DFT results

GGA-PBE predicts that FeAsCl [Pmn21] (remark: doubtful: it includes the strain energy of another functional's geometry) has a formation energy of -0.24 eV per atom.
SevenNet-l3i5 (machine-learned potential) predicts that trigonal ZrSi₃O₈ [P3m1, trigonal] has a formation energy of -2.82 eV per atom.
LDA gives rhombohedral K₂TaNbO₆ [R3̄m, rhombohedral] a formation energy of -3.01 eV per atom.
PET-OMat-S+D3(BJ) (machine-learned potential) predicts that orthorhombic InGa₂N₃ [C222, orthorhombic] has a formation energy of -0.38 eV per atom.